Computed values

compound, case, theory, remark, "passivation reaction energy referenced to H2 molecules, with the Fermi level at mid-gap of amorphous InGaZnO4 (negative = exothermic) [eV]"
O vacancy with 2 added H atoms near the amorphous SiO2/amorphous InGaZnO4 interface, "a-SiO2 side of interface 1, d = 1.6 Å", HISS, one site in one model; the passivant doesn't stay bonded at the defect; includes a wider rearrangement of the stack; its depth differs with its charge; not checked against measurements, -3.19
substitutional Mg on an Ga site with added H near the amorphous Al2O3/amorphous InGaZnO4 interface, "a-InGaZnO4 side of interface 1, d = 2.3 Å", r2SCAN meta-GGA, one site in one model; not checked against measurements, -2.32